Calculated properties

Compound; Symmetry; System; Functional; Result
wurtzite aluminium nitride; -; complex of zirconium incorporated on the aluminum sublattice and titanium incorporated on the aluminum sublattice, charge +1, spin 1/2, about Cs symmetry, nucleus: N with 2 Al at 1.87 Å, 1 Zr at 2.03 Å and 1 Ti at 2.07 Å, 2.07 Å from the atom with the most spin; PBEsol on HSE06 geometries; "isotropic hyperfine parameter A_iso of ¹⁴N -3.70 MHz; ¹⁴N anisotropic hyperfine constant b (A∥ = a + 2b) 1.83 MHz; ¹⁴N quadrupole coupling constant e²qQ/h -1.05 MHz; site spin magnetisation (Voronoi-cell integration) 0.053 electrons"
wurtzite gallium mononitride; P6_3mc; rhenium incorporated on the gallium sublattice, charge +1, spin 1/2, about Cs symmetry, nucleus: N with 1 Re at 1.93 Å and 3 Ga at 1.98 to 2.00 Å, 1.93 Å from the atom with the most spin, mean of 2 alike; hybrid DFT (HSE06); "isotropic hyperfine parameter A_iso of ¹⁴N -2.14 MHz; ¹⁴N anisotropic hyperfine constant b (A∥ = a + 2b) 2.59 MHz; site spin magnetisation (Voronoi-cell integration) 0.049 electrons; atomic p spin population ρ_p (PAW sphere) 0.015 electrons"